| Formula | System | Functional | Remark | Result |
|---|---|---|---|---|
| near-interface C_O with added H in a-SiO2/a-InGaZnO4 (model 2) | 6.6 Å into the amorphous InGaZnO4 from interface 1 | HISS | one site in one model; a metastable level in HSE06; the passivant doesn't stay bonded at the defect; the same calculation in HSE06 missed its lab check | E(0/-1) − EV, with EV of amorphous InGaZnO4 2.22 eV |
| oxygen interstitial close to the amorphous Al2O3/amorphous InGaZnO4 interface | 1.5 Å into the amorphous InGaZnO4 from interface 2, bonded to 1 In + 2 O at charge +2, bonded to 1 Al + 1 Ga + 1 In + 1 Zn at charge -2 | DFT (r2SCAN) | one site in one model; the glass itself may hold the carrier; includes a wider rearrangement of the stack; not converged with the cell's size; its depth differs with its charge; the same calculation in HSE06 missed its lab check | E(+1/-2) − EV, with EV of amorphous InGaZnO4 0.65 eV |